Calculated properties

the reaction SiH2Cl2* → SiHCl2* + H* on Mo(110) by RPBE//rev-vdW-DF2 (remark: it probably has a faster way to split; further bonds break past the saddle) -> forward barrier Ea,fwd, referenced to the adsorbed reactant 0.03 eV, apparent activation barrier, referenced to the gas-phase reactant -1.63 eV
electron-induced heterolytic cleavage MoOCl(OH) → MoCl(OH)⁺ + O⁻ in the gas phase by r2SCAN-D4//ωB97X-D3(BJ) (remark: not checked against measurements) -> thermochemical reaction threshold ΔE(0 K) 13.12 eV
wurtzite CdSe (space group P63mc), Ga on Cd's site, in the growth that favours it most, with chemical potentials relative to the elements of 0 eV for Ga and -0.1 eV for Cd by r2SCAN+rVV10 with HSE06 band edges (remark: not checked against measurements) -> energy of formation for net charge +1 with the electron chemical potential at the VBM -1.09 eV, formation energy with the Fermi level at midgap -0.29 eV
aqueous acid attack by H3O⁺ on cluster-modeled GaP (Ga(OH)2(H2O)-PH2) with hydrolytic Ga-P bond rupture, 2 further explicit waters, etchant at 1 mol/L, hydrolysis by ωB97M-V/SMD//B3LYP-D4 (remark: this method missed its lab check; the vibrations don't confirm a saddle; includes the metal's uptake of water; the metal may hold too few waters) -> ΔE(TS2, Ga–P cleavage) relative to separated reactants -60.0 kJ mol⁻¹
c-indium(III) oxide, Mg_{In}–F_{O} complex, charge +1, spin 1/2, on the In site with 6 O at a mean 2.18 Å, about C1 symmetry, nucleus: In with 6 O at 2.12 to 2.29 Å, 2.29 Å from the atom with the most spin by PBEsol on HSE06 geometries -> quadrupolar coupling constant CQ of ¹¹⁵In 144 MHz, local spin population from Voronoi analysis -0.004 electrons
pristine Co(0001), surface Co atom (bonded to 9 Co, and to N and 3 Si of the adsorbate; level with the adsorbate-free surface's top heavy atom) beside reacted trisilylamine (split into H8NSi3 (on Co) and H (on Co)), coverage 1.19 per nm² by PBEsol ΔSCF on r2SCAN+rVV10 geometries (remark: its lab check passed, but had no case like this; other products may be lower; about the mean of a spin-split line) -> ΔEB(Co 2p3/2) relative to the substrate line -0.02 eV
Si2Cl6 on the bare tantalum (110) surface, coverage 0.81 per nm², reacted: split into SiCl (on Ta), 5 × Cl (on Ta) and Si (on Ta), 1 Si-Si and 5 Si-Cl bonds opened by vdW-DF2 (remark: the same calculation in r2SCAN+rVV10 missed its lab check; other products may be lower) -> ΔE_ads, reactive, from the gas phase (exothermic < 0) -8.30 eV
LaRh3Si2 (lanthanum rhodium silicide) (space group Imma), r2SCAN structure, axes c < a < b by r2SCAN with spin–orbit coupling + Boltzmann transport with a constant mean free path (remark: not checked against measurements) -> transverse orbital magnetoresistance ratio averaged over three axes for field times mean free path of 100 T nm 1.6 %, transverse orbital magnetoresistance ratio averaged over three axes for field times mean free path of 1000 T nm 70 %, longitudinal orbital MR (three-axis average, field × mean free path = 100 T nm) 0.51 %, longitudinal orbital MR (three-axis average, field × mean free path = 1000 T nm) 11 %
amorphous HfO2 with 6.7×10¹⁴ OH/cm², HfI4 adsorbed on a full inhibitor layer of aniline (bound by aniline + OH* → C6H6N* + H2O; 4.2 per nm²), 1.19 nm² cell, gas at 10 Pa by transition-state theory on r2SCAN+rVV10 (remark: not checked against measurements; one patch of a glass that a learned potential made; with estimated vibrations) -> base-10 logarithm of the equilibrium fractional coverage of the intact adsorbate at 250 °C, without reactions -9.3
amorphous InGaZnO4 cooled from the melt at 270 K/ps, Ga atom (neighbours O at 1.79, 1.83, 1.85 and 1.99 Å; nearest metal Ga at 2.72 Å; 3.15 Å from the defect) at an O vacancy (charge +2; the missing O was bonded to 2 In and 1 Ga; nearest metals In at 2.6 Å, In at 2.6 Å, Zn at 2.8 Å, In at 2.9 Å and Ga at 3.1 Å) by DFT (r2SCAN) (remark: not checked against measurements; a learned potential made the glass; without the cell's charged background, about 0.2 eV higher per unit of positive charge; with the core hole its sign may differ) -> Ga 1s XPS binding energy shift (initial-state approximation) referenced to the mean of all Ga sites in the defect-free film 0.84 eV, initial-state contribution to the Ga 1s binding energy shift, referenced to the same atom with no defect present 0.53 eV
breakup of surface-bound SiHCH3 into surface-bound SiCH3 and H fragments on (021)-oriented, Si-terminated C49 TiSi2 (crystal axes chosen so that a < c < b) by r2SCAN+rVV10//rev-vdW-DF2 (remark: not checked against measurements) -> reaction energy for separately adsorbed reactants and products -0.46 eV
gaseous (CH2SiH3)2, name: 1,4-disilabutane by B2GP-PLYP-D3(BJ)//ωB97X-D3(BJ) -> first vertical ionization energy 10.04 eV, adiabatic ionization energy 9.04 eV
copper (Cu) (space group Fm-3m), Co_Cu at the unstable stacking fault along the 1/2[1-10] slip path on (110) by DFT (r2SCAN) -> QTAIM charge of Co in the site adjacent to the fault plane 0.19 e, nearest-neighbour distance of Co at the site closest to the fault plane 2.343 Å, Q_Bader(Co), far from the fault 0.19 e, shortest bond length of Co in the bulk-like region away from the fault 2.53 Å, relaxation volume Ω_rel in the bulk-like region distant from the fault 0.5 Å^3
α-quartz SiO2 (space group P3221), P on Si's site next to a vacancy of O, charge 0, spin 1/2, about C1 symmetry, nucleus: O with 1 P at 1.60 Å and 1 Si at 1.63 Å, 3.13 Å from the atom with the most spin by PBEsol on HSE06 geometries -> isotropic hyperfine interaction with the oxygen-17 nucleus 5.69 MHz, uniaxial hyperfine constant b of the oxygen-17 nucleus (A∥ = a + 2b) -3.25 MHz, ¹⁷O CQ -6.98 MHz, local spin population from Voronoi analysis 0.018 electrons
gas-phase ion-pair formation e⁻ + ZnMe(iBu) → ZnMe⁻ + iBu⁺ (rearranged) + e⁻ by PBE0-D3(BJ)//ωB97X-D3(BJ) (remark: not checked against measurements) -> thermochemical reaction threshold ΔE(0 K) 8.54 eV
gaseous CuCp(SMe2), name: (cyclopentadienyl)(dimethyl sulfide)copper by ωB97M-V//ωB97X-D3(BJ) -> C 2p character of the orbital vacated on vertical ionization 70 %, Cu 3d character of the orbital vacated on vertical ionization 24 %, r.m.s. radius of the orbital that loses an electron on vertical ionisation 1.9 Å